Calculated properties

- free-standing (100) slab of tetragonal (P42/nmc) ZrO2 with 8 cation layers, 1 O removed from each face of the 37 Å² slab cell with 2 F added for each one, indexed using cell edges of 3.6, 3.6 and 5.2 Å: r2SCAN+rVV10 (remark: not checked against measurements; it may have no barrier to the lower form; rough, as the bare film leaves this phase; only metastable) substitution energy per O replaced with 2 F, relative to the clean slab, with HF as reactant and H2O as by-product (negative if exothermic) -2.457 eV
- gaseous Sn(NEtMe), name: (ethylmethylamido)tin: ωB97X-D3(BJ) Sn–N interatomic distance 2.012 angstrom
- gaseous ZrH, name: zirconium monohydride: ωB97X-D3(BJ) (remark: a ground state's spin is unsure) Hirshfeld atomic charge of Zr 0.22 e, Hirshfeld atomic charge of H -0.22 e, Hirshfeld atomic spin population of zirconium 2.96, Hirshfeld atomic spin population of hydrogen 0.04
- gaseous SiH3(NMe2), name: (dimethylamino)silane: ωB97M-V without VV10//ωB97X-D3(BJ) magnitude of the dipole moment 1.02 D
- monoclinic InGaZnO4 (space group P2/m), lithium–nitrogen complex (Li(Zn)–N(O)), Ga and Zn ordered in rows, charge +1, spin 1/2, on the O site with 2 Ga and 2 Zn at a mean 2.03 Å, about C1 symmetry, nucleus: N with 1 O at 1.35 Å and 2 Ga at 1.90 to 2.10 Å, part of the defect and with the most spin: HSE06 hybrid DFT (remark: this charge is never the stable one) isotropic hyperfine parameter A_iso of ¹⁴N 20.6 MHz, axial part b of the ¹⁴N hyperfine interaction (A∥ = a_iso + 2b) 27.4 MHz, ¹⁴N nuclear quadrupole coupling constant -4.70 MHz, η 0.82, net spin within the atom's Voronoi cell 0.516 electrons, spin-up minus spin-down s occupation in the atom's PAW sphere 0.014 electrons
- a-SiO2 with an OH site density of 4.1 sites/nm², reaction Ru(tmm)(CO)3 → Ru(tmm)(CO)2* + CO (Ru(tmm)(CO)3 = tricarbonyl(trimethylenemethane)ruthenium) at a full inhibitor layer of HCOOH (bound by HCOOH + OH* → CHO2* + H2O; 4.1 per nm²), 1.45 nm² surface unit cell: rev-vdW-DF2//r2SCAN+rVV10 (remark: not checked against measurements; an unconfirmed saddle; one patch of a glass that a learned potential made; the slab has a lower form) transition-state level, with the zero of energy at the separated reactants 1.36 eV, activation barrier relative to the adsorbed state 1.83 eV, change in transition-state energy due to the inhibitor (inhibited − uninhibited, most favorable site on each) 0.27 eV
- gaseous InH3(AsH3), name: (arsine)trihydridoindium: ωB97M-V//ωB97X-D3(BJ) H 1s character of the excess-electron orbital in the relaxed anion 35 %, In 5p character of the excess-electron orbital in the relaxed anion 29 %, As 4p character of the excess-electron orbital in the relaxed anion 16 %, As 4s character of the excess-electron orbital in the relaxed anion 5 %, In 5s character of the excess-electron orbital in the relaxed anion 5 %, portion of the geometry-optimised anion's extra-electron orbital falling outside the shells occupied in the free atoms 9 %
- gaseous ScCl2(OiPr), name: dichloro(isopropoxo)scandium: ωB97X-D3(BJ) r(Sc-Cl) (center to ligand) 2.306 angstrom, Sc–O interatomic distance 1.817 angstrom, Cl–Sc–Cl angle 123 degrees, smallest ∠(Cl–Sc–O) 118 degrees, widest angle at scandium between Sc–Cl and Sc–O bonds 119 degrees